Simulation summary

With scattering in proportion to the density of states in r2SCAN with spin-orbit coupling, we obtain for BaZrTe3 [Pnma, No. 62] (temperature: 300) a Seebeck coefficient without doping at 300 K, with scattering in proportion to the density of states of -32 μV/K.